First-principles data

crystal; space group; theory; r2SCAN gap with the coupling [eV]
Tl4TeBr2; I-42d; r2SCAN + spin-orbit coupling; 1.05
ZnB9N; R-3m, #166; r2SCAN + spin-orbit coupling; 0.76
Na2CaHfS4; P2/m, #10; r2SCAN + spin-orbit coupling; 1.61
NaInP2O7; P21/c, #14; r2SCAN + spin-orbit coupling; 4.78
Ba5In2As6; Pbam, #55; r2SCAN + spin-orbit coupling; 0.27
Bi2PoSe2; R3m, #160; r2SCAN + spin-orbit coupling; 0.00
C21H14BrClN2; P-1, #2; r2SCAN + spin-orbit coupling; 3.31
calcium monophosphide; P-6m2, #187; r2SCAN + spin-orbit coupling; 0.55
Cs3KZn2Sn2; Pm, #6; r2SCAN + spin-orbit coupling; 0.71
CaHf(PO4)2; C2/m, #12; r2SCAN + spin-orbit coupling; 4.96
SrZr(PO4)2; P-1, #2; r2SCAN + spin-orbit coupling; 4.86
CaZnAs; C2/m, #12; r2SCAN + spin-orbit coupling; 0.12
hexagonal-diamond Ge; P63/mmc; r2SCAN + spin-orbit coupling; 0.00
Li2MgTeSe4; Imma, #74; r2SCAN + spin-orbit coupling; 0.46
SiAs4Se8; F-43m, #216; r2SCAN + spin-orbit coupling; 0.67
ZnAt2; P42/nmc, #137; r2SCAN + spin-orbit coupling; 0.92